- hexagonal tantalum mononitride (TaN) (P-6m2), free-standing 3.05 nm thick (10-10) film, 24 atomic layers, unlike faces with the top one Ta-terminated: PBEsol on rescaled r²SCAN geometries (remark: not checked against measurements) excess energy over the bulk crystal (0 K) 0.133 eV/atom, excess energy per nominal surface area (0 K) 3.04 J/m²
- cubic purple gold (AuAl2) (Fm-3m), free-standing 0.5 nm thick (100) film, 3 atomic layers, both faces Al-terminated: DFT-r2SCAN (remark: not checked against measurements) excess energy over the bulk crystal (0 K, surplus atoms referred to Al metal) 0.716 eV/atom, excess energy per nominal surface area (0 K, surplus atoms referred to Al metal) 1.59 J/m²